Si(001)–HfO$_{2}$ interface, Si atom (bonded to 3 Si at 2.33 to 2.47 Å; 3.8 Å from the defect's centre; 4.3 Å into the Si from the interface) at a Si vacancy (charge 0; 4.6 Å into the Si from the interface) in a stack; HSE06 ΔSCF (remark: atoms' shifts narrowly missed their lab check; one small model of the interface; atoms move off their sites; the defect has rebonded away from its first site; the frozen core made Si's shifts 12% too large in test molecules); core-level Si 2p binding-energy shift (relative to the same atom without the defect): 0.47 eV
zirconium disilicide (ZrSi$_{2}$) (Cmcm), unsupported 2.48-nm-thick nanosheet with (010) faces, made, 16 atomic layers, both faces Si-terminated and cut 2.14 Å above the next Zr layer, 300 K, current along [001]; PBEsol on rescaled r²SCAN geometries (remark: not checked against measurements); ballistic conductance per width (Fermi level shifted by -0.2 eV): 15.6 G₀/nm; ballistic conductance per width (Fermi level shifted by -0.1 eV): 15.4 G₀/nm; ballistic conductance per width (Fermi level shifted by +0.1 eV): 12.9 G₀/nm; ballistic conductance per width (Fermi level shifted by +0.2 eV): 12.3 G₀/nm
uncovered GaN(10$\bar{1}$0), band of the antisymmetric Ga-N stretch of N bonded to three Ga and Hf (mixed with the skeletal bend at Ga bonded to four N; the 3rd highest in wavenumber of 3 such; 3 modes per cell) at the reacting site after the step Hf(NMe2)4 → Hf(NMe2)3* + NMe2*, 1.0 nm² cell; PBEsol (remark: not checked against measurements; the product may have lower forms; rough, from few k-points); infrared intensity (per cell, summed over both in-plane directions): 780 km/mol
amorphous Ga-Zn oxide (Ga:Zn = 2:1), Zn atom (bonded to 4 O; 3.97 Å from the defect) at interstitial H (charge -1; as H on metal; nearest metals Ga at 1.6 Å, Zn at 1.8 Å, Zn at 3.0 Å, Ga at 3.4 Å and Ga at 3.4 Å); LAK on r²SCAN geometries (remark: such values missed their lab check; a learned potential made the glass; usually not the lowest form at this charge); quadrupole coupling C_Q of ⁶⁷Zn: 18.3 MHz
tungsten disilicide (WSi$_{2}$) (I4/mmm), diffusion of interstitial Nb; PBEsol on r²SCAN geometries (remark: not checked against measurements); migration barrier (within the (001) plane): 1.82 eV; upper bound on the migration barrier (in all three dimensions): 3.66 eV; energy of the true interstitial above the lowest form, where it takes a host atom's site: 0.60 eV; migration barrier as a true interstitial, never resting on a host atom's site: 1.38 eV
layered hexagonal (held flat) GaN with In on 16.7% of the cation sites, clamped to the wurtzite phase's (0001) plane at -3% biaxial strain, one quasi-random Ga40In8N48 cell; r²SCAN+rVV10 (remark: the same calculation in HSE06 missed its lab check); calculated band gap (counting any defect levels): 1.47 eV
wurtzite AlN (P63mc), Mg on Al's site next to a vacancy of N, charge -1, spin 1/2, about Cs symmetry, nucleus: N with 4 Al at 1.88 to 1.90 Å, 1.9 Å from the atom with the most spin, mean of 2 alike; r²SCAN on HSE06 geometries; quadrupole coupling eQVzz/h of ¹⁴N: 0.15 MHz; net spin on the atom (in its Voronoi cell): 0.024 electrons
α-aluminium oxide, (La$_{\mathrm{Al}}$–Ca$_{\mathrm{Al}}$) defect complex, charge 0, spin 1/2, about C1 symmetry, nucleus: Al with 6 O at 1.80 to 1.99 Å, 1.96 Å from the atom with the most spin; DD-PBE0 on HSE06 geometries; quadrupole coupling eQVzz/h of ²⁷Al: 3.96 MHz; net spin on the atom (in its Voronoi cell): -0.009 electrons
SiH$_{3}$N(CH$_{3}$)$_{2}$* → SiH$_{2}$N(CH$_{3}$)$_{2}$* + H* over Si-terminated Mo$_{3}$Si(110) in the presence of 3.7 N(CH$_{3}$)$_{2}$ per nm², 1.35 nm² cell; harmonic transition-state theory on r²SCAN+rVV10//rev-vdW-DF2 (remark: the same calculation in rev-vdW-DF2 missed its lab check on clean surfaces' barriers; the layer rearranges into a higher form than its reference, and a lower one may exist; the search may have missed a lower arrangement of the layer; may be too fast, as any rise to the separated fragments isn't counted); log10 of the forward rate constant in s⁻¹ (200 °C): 11.4; log10 of the forward rate constant in s⁻¹ (300 °C): 11.8; log10 of the forward rate constant in s⁻¹ (400 °C): 12.0
ZrSiO4 (I41/amd), La on Zr's site, net spin 2 μB at charge +1 and 1 μB at charge 0; DD-r²SCAN (remark: such values missed their lab check); effective phonon energy (charge +1, along the +1/0 configuration coordinate): 38 meV; relaxation energy (charge 0, from the geometry of charge +1): 1.40 eV; Huang Rhys factor (charge 0, from the geometry of charge +1): 28; effective phonon energy (charge 0, along the +1/0 configuration coordinate): 44 meV; emission width at 0 K (electron capture at charge +1): 0.65 eV
reaction Ir(C2H4)2(acac)* → Ir(C2H4)(acac)* + C2H4* on Ir(111) precovered with 6.2 CH3 per nm², 1.61 nm² cell, acac: acetylacetonate; rev-vdW-DF2 (remark: this method missed its lab check on clean surfaces' barriers; a lower path may have been missed; no saddle was found on the path); energy of the proposed path's top above the adsorbed reactant: 1.61 eV; energy of the proposed path's top relative to the gas-phase reactant: 0.89 eV
diamond-cubic germanium (Fd$\bar{3}$m), (N$_{\mathrm{Ge}}$–In$_{\mathrm{Ge}}$) defect complex, at the measured lattice, charge -1, spin 1/2, about C3v symmetry, nucleus: Ge with 4 Ge at 2.45 to 2.47 Å, 6.36 Å from the atom with the most spin, mean of 6 alike; PBEsol on HSE06 geometries (remark: the cell is far too small for this state; sensitive to the k-mesh); net spin on the atom (in its Voronoi cell): 0.012 electrons